DFT results

| Crystal | Symmetry | Theory | Mean atomic volume [Å³/atom] |
|---|---|---|---|
| VTiBa2S6 | C2/m, #12 | r2SCAN | 22.7 |
| Rh4MgSr2Sb3 | P-4m2, #115 | r2SCAN | 21.5 |
| Ga10NiY3 | Pmmm, #47 | r2SCAN | 18.7 |
| ZnWNbTi | P4mm, #99 | r2SCAN | 16.1 |
| Be5Pd6Li | Immm, #71 | r2SCAN | 11.2 |
| AlIn2Sc3 | P4/mmm, #123 | r2SCAN | 21.3 |
| Zn2AuNi3 | P4/mmm, #123 | r2SCAN | 12.3 |
| ScRbGeS3 | P21/m, #11 | r²SCAN+rVV10 | 25.3 |